{"formula": "AgCd2AlSe4", "sg": "I-42m", "xc": "r2SCAN+rVV10", "magnetic moment per atom [μB/atom]": 0.0}